crystal; symmetry; case; functional; remark; result; measured
RbKCdO2; I4mm; -; r2SCAN; -; hole conductivity effective mass (directional harmonic mean) 2.116 m₀; -
PdCuAsO; P4/nmm; -; MACE-MPA-0 (machine-learned potential); -; bulk elastic modulus 53 GPa; -
PuCl3; P63/m; (0001) surface, 4.2 Å film; PBEsol; -; largest atomic spin magnetic moment 4.678 μB; -
FeIrPt₆; I4/mmm, tetragonal; -; PBEsol; without LO-TO splitting; ω_max(Γ) 225 1/cm; -
BiTeS₂O; P4/nmm, tetragonal; neutral Bi-site vacancy (V_{Bi}), 40-atom supercell; TM; -; D(E) averaged from about 0.4 eV below to about 0.4 eV above EF 0.247 states/eV per atom; -
SrReF₆; Fm3̄m, cubic; -; LDA; -; calculated E_gap 1.21 eV; -
MoRh4; C2/m; W substituting for Mo, 1 in 6; PBEsol; -; D(E) averaged from about 0.4 eV below to about 0.4 eV above EF 1.112 states/eV per atom; -
Ta₉Pd₂₅Si₂; Cm, monoclinic; short dopant–dopant distance; MS-B86bl; -; D(E) averaged from about 0.4 eV below to about 0.4 eV above EF 0.466 states/eV per atom; -
Hf₂Zr₂NbN₅; C2, monoclinic; Na replacing Zr (Na_{Zr}) (site 1 of 2), on 1 of 6 sublattice sites; HSE06; -; substitution energy E_sub 1.65 eV; -
cinnabar-type CdTe; P3121; Rh substituting for Cd, 1 in 12; HSE06; doubtful: the run may have ended in a false, metastable or unconverged electronic or spin state; "calculated largest Eg near the Fermi energy 0.291 eV; calculated ε(lowest unoccupied) − ε(highest occupied) 0.000 eV; total magnetic moment per cell 0.250 μB; largest atomic spin magnetic moment 0.206 μB"; undoped CdTe (β, F-43m): band gap 1.44 eV (300 K)
CoPdSb2; P-3m1; (10-10) surface, 17.1 Å film; HSE06; -; D(E) averaged from about 0.2 eV below to about 0.2 eV above EF 0.433 states/eV per atom; -
ordered Hf₀.₅Ti₁.₅Al; P3̄m1, trigonal; Ta replacing Hf (Ta_{Hf}), on 1 of 6 sublattice sites; r²SCAN+SOC; doubtful: it includes the strain energy of another functional's geometry; substitution energy E_sub 0.13 eV; -
Mg₄ZnGa; P4/mmm, tetragonal; -; vdW-DF-C09; doubtful: it includes the strain energy of another functional's geometry; formation energy from the elements -0.04 eV per atom; -
wolframite-type magnesium molybdate; -; Ga replacing Mg (Ga_{Mg}), on 1 of 4 sublattice sites; MS-B86bl; -; "total magnetic moment per cell 1 μB; largest atomic spin magnetic moment 0.485 μB"; -
HfTa2C2; Immm; (010) surface, 6.5 Å film; WC; doubtful: it includes the strain energy of another functional's geometry; γ_surf 2.57 J m-2; -
W₆PtAl; Pm3̄, cubic; -; BEEF-vdW; -; formation energy from the elements -0.03 eV per atom; -